Calculated properties

[DFT (PBEsol)] orthorhombic lithium zinc fluoride (LiZnF3) (space group Pnma): volume = 10.3 Å³ per atom